Simulation summary

* alpha-diiron trioxide: HSE06 calculated minimum direct band gap 3.43 eV [lab value: smallest direct gap = 2.58 eV (corundum, photoelectrochemical spectral response)]
* BaCdBiF (P4/nmm): r2SCAN+rVV10 me* 0.20 m_0
* Br4KMgTl (P21/m): r2SCAN with spin–orbit coupling SOC-induced valence-band spin splitting 0.00 meV, coefficient α of the SOC-induced valence-band spin splitting 0.00 eV Å, conduction-electron spin splitting 0.00 meV, k-linear conduction-band spin-splitting coefficient 0.00 eV Å
* B12KY (Fm-3m): r²SCAN number of electrons in occupied 3p states per K atom 6.0, centroid of the occupied K 3p PDOS (EF = 0) -13.32 eV, number of electrons in occupied 4d states per Y atom 1.3, centroid of the occupied Y 4d PDOS (EF = 0) -4.26 eV, number of electrons in occupied 2p states per B atom 2.5, centroid of the occupied B 2p PDOS (EF = 0) -4.42 eV
* AlAu4In2Sr (R-3m): r²SCAN average partial charge on strontium by Bader partitioning 1.45 e, average partial charge on gold by Bader partitioning -1.09 e, average partial charge on indium by Bader partitioning 0.55 e, average partial charge on aluminum by Bader partitioning 1.80 e
* B2S2Se (I41md): r2SCAN shifted to the HSE06 gap static refractive index n(0) 2.49, optical permittivity ε_opt 6.19, real refractive index (589 nm) 2.59, optical anisotropy Δn in the long-wavelength limit 0.056, birefringence (λ = 589 nm) 0.072, Abbe's number 20
* Co2Ni9Pd (P4/mmm): r²SCAN density of states at the Fermi level 1.08 per eV per atom
* CoP2W (P63/mmc): r²SCAN optical reflectivity R at 450 nm 48 %, optical reflectivity R at 550 nm 45 %, optical reflectivity R at 633 nm 49 %, optical reflectivity R at 650 nm 49 %
* Bi3Sn (R-3m): r2SCAN+rVV10 real part of the relative permittivity at 633 nm -34, imaginary part of the dielectric function at 633 nm 33
* GaGe2Ta5 (I4/mcm): r²SCAN number of electrons in occupied 4s states per Ge atom 1.3, centroid of the occupied Ge 4s PDOS (EF = 0) -9.78 eV, number of electrons in occupied 4p states per Ge atom 3.0, centroid of the occupied Ge 4p PDOS (EF = 0) -3.90 eV
* MnO6PaSb (P-31c): r2SCAN+U magnetization M 0.00 μB/atom
* LaNi6Cu6 (Immm): r²SCAN cell volume per atom 12.6 Å³/atom
* NiRh2V (R-3m): r²SCAN number of electrons in occupied 3d states per V atom 3.8, centroid of the occupied V 3d PDOS (EF = 0) -2.47 eV, number of electrons in occupied 3d states per Ni atom 8.8, centroid of the occupied Ni 3d PDOS (EF = 0) -2.13 eV, number of electrons in occupied 4d states per Rh atom 8.2, centroid of the occupied Rh 4d PDOS (EF = 0) -3.38 eV
* CaIn2O6Ti (R3): r2SCAN shifted to the HSE06 gap static refractive index n(0) 2.06, optical permittivity ε_opt 4.24, real refractive index (589 nm) 2.12, optical anisotropy Δn in the long-wavelength limit 0.059, birefringence (λ = 589 nm) 0.065, Abbe's number 25
* Ga3InPt2 (Pmc21): r²SCAN optical reflectivity R at 450 nm 56 %, optical reflectivity R at 550 nm 59 %, optical reflectivity R at 633 nm 61 %, optical reflectivity R at 650 nm 62 %
* Cl2CuF2Rb2 (Immm): HSE06 calculated minimum direct band gap 3.69 eV